Computed values

Q: What does optB88-vdW give for SrPbSn2O6 in R3?
A: The conduction-band effective mass is 0.67 m₀.